Computed values

- aqueous cleavage of the Si-Si bond of Si(OH)3-SiH2PH2 (a cluster model of phosphorus-doped silicon) by water, microsolvated by 3 additional waters, in pure water, associative channel: DLPNO-CCSD(T)/CBS//B3LYP-D4 plus ωB97M-V/SMD solvation (remark: this method missed its lab check; in ωB97M-V/SMD it lies below a neighboring minimum, so is no barrier from that side) free energy of the Si–O bond-forming transition state TS1 relative to the isolated reactants at 25 °C 59.3 kJ/mol, ΔG(TS3, 2 H transfers) vs. separated reactants at 25 °C 78.4 kJ/mol